Calculated properties

GGA-PBE gives monoclinic GeO$_8$Si$_3$ (C2/m, #12) (under biaxial strain of -0.8% in the (001) plane) a calculated E$_g$ (direct) of 4.061 eV.